Simulation summary

At the GGA-PBEsol level, BaGd2S3 [C2/m] shows a S-site bond length averaged over the 6 nearest neighbours of 2.886 Å.

According to r2SCAN meta-GGA, Sr4Ca2SnGeS8 [C2/m] has a S-site bond length averaged over the 6 nearest neighbours of 2.938 Å.

At the GGA-PBEsol level, BiSb3S6 [C2/c] (remark: doubtful: the cells may differ in a second way, such as a distortion that only some of them made, so their differences needn't come from the stated change) shows a S-site bond length averaged over the 6 nearest neighbours of 2.916 Å.

At the HSE06 hybrid DFT level, NaLa2TlS4 [P2/m] shows a S-site bond length averaged over the 6 nearest neighbours of 3.039 Å.